compound & system & theory & remark & ΔG at 25 °C [kJ mol⁻¹] \\
\hline
formation of BCl(OH)2 and Si(OH)4 from HCl and Si(OH)3(OB(OH)2) in an aqueous medium & undissociated molecules at 1 mol/L in pure water, no explicit solvent & PBE0-D3(BJ)/SMD//B3LYP-D4 & checked against only a few measurements & 21.2 \\
the aqueous reaction HF + Si(OH)(GeH3)3 → SiF(OH)(GeH3)2 + GeH4 & undissociated molecules at 1 mol/L in pure water, no explicit solvent & ωB97M-V/C-PCM//B3LYP-D4 & checked against only a few measurements & -119.8 \\
the aqueous reaction HF + Si(NH2)(OSiH3)3 → SiF(NH2)(OSiH3)2 + SiH3(OH) & undissociated molecules at 1 mol/L in pure water, no explicit solvent & PBE0-D3(BJ)/SMD//B3LYP-D4 & checked against only a few measurements; the continuum hydrates HF too weakly & -30.6 \\
reaction HF + SiH2(OH)(SiH3) → SiH2F(OH) + SiH4 in aqueous solution & undissociated molecules at 1 mol/L in pure water, no explicit solvent & PBE0-D3(BJ)/SMD//B3LYP-D4 & checked against only a few measurements; the continuum hydrates HF too weakly & -130.8 \\
formation of HfF(OH)3 and Hf(OH)4 from H2O and Hf(OH)3(OHfF(OH)2) in an aqueous medium & undissociated molecules at 1 mol/L in pure water, no explicit solvent & ωB97M-V/C-PCM//B3LYP-D4 & checked against only a few measurements & -1.0 \\
reaction HF + SiHF(OH)2 → SiF2(OH)2 + H2 in aqueous solution & undissociated molecules at 1 mol/L in pure water, no explicit solvent & r2SCAN-D4/SMD//B3LYP-D4 & checked against only a few measurements; the continuum hydrates HF too weakly & -125.7 \\
formation of SiF(OH)2(NH2) and SiH3(NHSiH3) from HF and Si(OH)2(NH2)(N(SiH3)2) in an aqueous medium & undissociated molecules at 1 mol/L in pure water, no explicit solvent & PBE0-D3(BJ)/SMD//B3LYP-D4 & checked against only a few measurements; the continuum hydrates HF too weakly & -74.3 \\
reaction HF + GeH2(GeH3)2 → GeHF(GeH3)2 + H2 in aqueous solution & undissociated molecules at 1 mol/L in pure water, no explicit solvent & PBE0-D3(BJ)/SMD//B3LYP-D4 & checked against only a few measurements; the continuum hydrates HF too weakly & -18.7 \\
reaction H2O + Si(GeH3)3(SiH2OH) → SiH2(OH)2 + SiH(GeH3)3 in aqueous solution & undissociated molecules at 1 mol/L in pure water, no explicit solvent & DLPNO-CCSD(T)/CBS//B3LYP-D4 plus ωB97M-V/SMD solvation & checked against only a few measurements & -98.3 \\
reaction H2O2 + SiH2(OH)(SiH2SiH3) → H2O + SiH2(OH)(OSiH2SiH3) in aqueous solution & undissociated molecules at 1 mol/L in pure water, no explicit solvent & ωB97M-V/C-PCM//B3LYP-D4 & checked against only a few measurements & -525.7 \\
formation of TiCl(OH)3 and Ti(OH)4 from HCl and Ti(OH)3(OTi(OH)3) in an aqueous medium & undissociated molecules at 1 mol/L in pure water, no explicit solvent & LC-ωPBE-D3(BJ)/SMD//B3LYP-D4 & checked against only a few measurements & -20.8 \\
formation of SiF(OH)3 and Ga(OH)3(H2O) from HF and Si(OH)3(OGa(OH)2(H2O)) in an aqueous medium & undissociated molecules at 1 mol/L in pure water, no explicit solvent & LC-ωPBE-D3(BJ)/SMD//B3LYP-D4 & checked against only a few measurements; the continuum hydrates HF too weakly & -20.9 \\
the aqueous reaction SiH3F + H2O → SiH2F(OH) + H2 & undissociated molecules at 1 mol/L in pure water, no explicit solvent & LC-ωPBE-D3(BJ)/SMD//B3LYP-D4 & checked against only a few measurements & -81.3 \\
reaction CH3C(O)OOH + SiH2(GeH3)2 → CH3COOH + SiH(OH)(GeH3)2 in aqueous solution & undissociated molecules at 1 mol/L in pure water, no explicit solvent & PBE0-D3(BJ)/SMD//B3LYP-D4 & checked against only a few measurements & -396.4 \\
reaction H2O2 + SiH(OH)3 → H2O + Si(OH)4 in aqueous solution & undissociated molecules at 1 mol/L in pure water, no explicit solvent & ωB97M-V/C-PCM//B3LYP-D4 & checked against only a few measurements & -443.3 \\
the aqueous reaction CH3COOH + Si(OH)(OSiH3)3 → Si(OH)(OSiH3)2(OC(O)(CH3)) + SiH3(OH) & undissociated molecules at 1 mol/L in pure water, no explicit solvent & r2SCAN-D4/SMD//B3LYP-D4 & checked against only a few measurements & 27.0 \\